Crystal  Space group  measured  Functional  Remark  Result
Fe3Co4Ni5  P4/mmm, tetragonal  -  LAK  doubtful: it includes the strain energy of another functional's geometry  E_f -0.04 eV atom⁻¹
Ti4CrMoFe2  P4/mmm, tetragonal  -  AM05  -  DOS within ~0.2 eV of EF 0.974 states/eV per atom
YRhH6  R-3m, rhombohedral  -  HSE06  -  theoretical electronic band gap 1.91 eV
Cd3HgTe4  Fmm2  Cd0.75Hg0.25Te (alloy, F-43m): optical gap 1.03 eV (film, electrodeposited, annealed at 300 C, optical absorption)  GW (G₀W₀@r2SCAN)  -  theoretical lowest direct bandgap 1.138 eV